Simulation summary

With LAK, we obtain for HfRuRhIn in P4/nmm a theoretical electronic band gap of 0.00 eV.
Calculations on Li2Ba2SbBi in P-6m2, hexagonal (under +1.5% shear between [0001] and [11-20]) with r2SCAN yield a hole effective mass m_h* harmonically averaged over directions of 0.251 m_0, an energy relative to the unstrained structure of 0.636 meV per atom and a shear stress of 0.396 GPa.